Computed values

crystal  space group  case  functional  remark  result
MgPbSnSe3  P3m1  neutral Pb-on-Se antisite (next to 3 Mg and 3 Sn), 54-atom cell  DD-RSH-CAM  doubtful: a hybrid seldom loses a moment, so this one has probably kept a false state from its start  net magnetic moment of the simulation cell (spin only) 0.000 μB; maximum site-projected spin moment 0.000 μB
ScFe2Pt9  P4/mmm  -  BLYP  not the ground state  DOS within ~0.4 eV of EF 0.960 states/eV per atom; degree of spin polarisation around EF -25.26 %; maximum site-projected spin moment 3.323 μB
pyrite-type GeN2  Pa-3  (001) surface, 9.4 Å film  revTPSS  doubtful: it includes the strain energy of another functional's geometry  E_surf 1.8 J/m2
MnFe2PdNi2  P4mm  (110) surface plane, 7.4-Å-thick slab  vdW-DF  -  calculated Eg 0.0 eV
Sn2SiGeTe6  P31m  -  r2SCAN  doubtful: it includes the strain energy of another functional's geometry  E_f -0.2 eV/atom
Ba2Y2Bi2S  I4/mmm  (100) surface, 5.2 Å film  HSE12s  -  work function 2.4 eV
TiZn  P4/mmm  (101) surface plane, 18.0-Å-thick slab  r2SCAN  -  DOS within ~0.2 eV of EF 1.119 states/eV per atom
ScIrCoGa  F-43m  (110) surface, 10.7 Å film  r2SCAN  doubtful  DOS within ~0.2 eV of EF 0.479 states/eV per atom; degree of spin polarisation around EF -0.62 %; maximum site-projected spin moment 1.481 μB